Calculated properties

Compound  Symmetry  Theory  Remark  Result
Cd6 La2 Sn3  P-62m  r²SCAN  -  bulk elastic modulus 60 GPa
Ba1 Cr2 O4 (010) surface  Pmmn  r²SCAN  -  work function 1.69 eV
P2 S1 Tb3  Immm  r2SCAN with the coupling to phonons  -  Sommerfeld coefficient γ (r2SCAN, SOC-corrected where applicable) 3.99 mJ/(mol K²)
In1 Pt2 Y1  P63/mmc  anisotropic Eliashberg theory in PBEsol  -  superconducting transition temperature from anisotropic Eliashberg theory 0.3 K
Ga3 Nd1 Zn1  I4mm  r²SCAN  4f moments left out  magnetic moment per atom 0.00 μB/atom
Ca5 O6 Sr1  C2/m  HSE  -  calculated band gap 5.19 eV
Ga2Si2O7  C2/m  HSE  -  calculated min. direct gap 5.74 eV
B2 O6 Sr3  R-3c  r²SCAN  -  magnetic moment per atom 0.00 μB/atom
Y5TeSe4  C2/m  r2SCAN+rVV10  -  shear modulus 35 GPa; modulus of elasticity in tension 92 GPa
Ba1 F7 Mo1 Zn1  P21/c  r²SCAN  -  calculated density 5.15 g cm⁻³; energy above the convex hull of competing phases 1 meV per atom; atomisation energy per atom 4.63 eV atom⁻¹
Al1 O5 Ti2 (100) surface  Cmcm  r²SCAN  -  work function 3.24 eV
Cd1 Hg1 S1 Te1  R3m  Boltzmann equation in r2SCAN+rVV10  -  mean relative phonon linewidth at 300 K (BTE, r2SCAN) 10.27 %